Computed values

compound & symmetry & functional & remark & cell volume per atom [Å³/atom] \\
\hline
Ga2Mn2Se5 & #164 & rVV10 & not the ground state & 23.8 \\
HfSe2 & #137 & rev-vdW-DF2 & - & 23.6 \\